Ga in place of Si at the interface of SiO2 on Si(001), abrupt model, 0.42×10¹⁴ per cm²
functional: DFT-r2SCAN
remark: a nearly equal site gives another shift; an idealized interface; this method failed its lab check
impurity energy at the interface relative to the Si interior: -0.09 eV

β-Al1.25In0.25Ga0.5O3/β-(Al0.75Ga0.25)2O3 heterojunction, coherently strained to (001)-oriented β-(Al0.75Ga0.25)2O3
functional: a dielectric-dependent hybrid + SOC
remark: this method failed a lab check: barrier for holes
valence band step from β-(Al0.75Ga0.25)2O3 to β-Al1.25In0.25Ga0.5O3: 0.195 eV

Pm-3m NiAl(110) on Cmc21 SrBi2Ta2O9(110)
functional: r2SCAN+rVV10 with HSE06 band edges
remark: this method failed a lab check: a barrier's change between two metals on one substrate
Schottky barrier Φn: 0.35 eV
Schottky barrier Φp: 3.38 eV

hexagonal Mg(10-10) on an orthorhombic ZnSiN₂(100) substrate
functional: r2SCAN+rVV10
shortest nearest-neighbor distance across the interface: 1.98 Å
interface dipole barrier: -0.96 eV

NbIr₃/ZnO(000-1) interface
functional: DFT-r2SCAN
interfacial energy γ: 1.79 J m-2

Ni(111)/BeO(11−20)
functional: r2SCAN+rVV10
remark: this method failed a lab check: a work of adhesion's change between two substrates
W_sep: 0.90 J m-2
adhesion energy Wad (capped at twice the metal's surface energy): 0.90 J m-2
equilibrium wetting angle θeq: 129 deg
experiment: Ni on BeO: work of adhesion 0.187 J/m² (liquid metal)

rock-salt LiH(100)/tetragonal NaMgAs(001)
functional: r2SCAN+rVV10 with HSE06 band edges
valence band step from NaMgAs to LiH: -1.56 eV
conduction band step from NaMgAs to LiH: 0.65 eV

M'-GdTaO₄(11-1)/SiO₂(001) (I-42d)
functional: r2SCAN+rVV10 with HSE06 band edges
remark: 4f levels left out
valence band step from SiO₂ to GdTaO₄: 0.67 eV
conduction band step from SiO₂ to GdTaO₄: -1.56 eV